DFT results

## gaseous Fe(OAc)3, name: tris(acetato)iron
ωB97X-D3(BJ) results
distance between the central Fe atom and a coordinating O atom: 2.048 Å
θ_min(O–Fe–O): 64 °
maximum O-Fe-O angle: 155 °